H-terminated Ge(111) (one H per surface Ge atom), etch step (*Ge)SiH2F + H2O(g) → *GeH + SiH2F(OH)(g) (H2O breaking the last Si-Ge back bond), 1.25 nm² cell
functional: r2SCAN+rVV10
remark: so low a frequency is only rough
lower bound on the transition state's imaginary frequency: 104 cm-1

(101)-oriented SiO2 in the alpha-cristobalite phase with 4.9 surface F atoms per nm², etch step (*O)SiF3 + CF4(g) → *OCF3 + SiF4(g) (CF4 breaking the last Si-O back bond; once the site has reacted with 2 HF), 1.63 nm² cell
functional: r2SCAN+rVV10
remark: so low a frequency is only rough
lower bound on the transition state's imaginary frequency: 120 cm-1

Si(100)-2×1 fully terminated by H–Si–Si–H dimers, reaction Si-H* + TaCl5 → Si-TaCl4* + HCl (ligand exchange on a hydrogen-ended surface), 1.18 nm² cell
functional: r2SCAN+rVV10
remark: so low a frequency is only rough
lower bound on the transition state's imaginary frequency: 196 cm-1

(2×1) Si0.5Ge0.5(100) with one hydrogen atom chemisorbed on each atom of the surface dimers, etch step (*GeH)(*Si)2SiF + HF(g) + H2O(g) → (*GeH)(*Si)SiF2 + *SiH + H2O(g) (HF breaking the Si-Si back bond, with H2O as the proton's relay), at the Si that starts bonded to F at 1.62, Si at 2.35, Si at 2.36 and Ge at 2.46 Å, whose 2.36 Å bond breaks, 1.22 nm² cell
functional: r2SCAN+rVV10
remark: one random arrangement of the alloy; so low a frequency is only rough
lower bound on the transition state's imaginary frequency: 112 cm-1

amorphous Si3N4 functionalized with NH2 (4.3/nm²) and NH (4.3/nm²), etch step (*N)3Si(NH2) + HF(g) → (*N)2SiF(NH2) + *NH (HF breaking the Si-N back bond), at the Si that starts bonded to N at 1.72, N at 1.75, N at 1.77 and N at 1.77 Å, whose 1.77 Å bond breaks, 1.16 nm² cell
functional: r2SCAN+rVV10
remark: one patch of a glass that a learned potential made; one site of one small amorphous model; the saddle covers only a later part of the step; the surface is metastable, as it has a lower form; so low a frequency is only rough
lower bound on the transition state's imaginary frequency: 158 cm-1